DFT results

* CuPd(111) (Pm-3m, no. 221), 15.5 Å slab, relaxed in the 1×1 cell, cut between atomic planes 0.86 Å apart, with Cu outermost on one side and Pd on the other: DFT (r2SCAN) work function (on the side cut with Cu outermost) 4.65 eV, work function (on the side cut with Pd outermost) 4.67 eV
* rhodium metal (Rh) (Fm-3m, no. 225), (650) surface, unreconstructed, vicinal to (110): LDA on rescaled PBEsol geometries (remark: not checked against measurements) work function 4.95 eV; vs observed: Rh (Fm-3m): work function 4.98 eV (thermionic emission)
* nickel (Ni) (Fm-3m, no. 225), (3 -1 1)-oriented surface, unreconstructed, vicinal to (100): r2SCAN+rVV10 on rescaled PBEsol geometries (remark: not checked against measurements) work function 4.61 eV